According to DFT (r2SCAN), HgAlGaSe2Te2 (space group C2) has a theoretical band gap of 1.41 eV.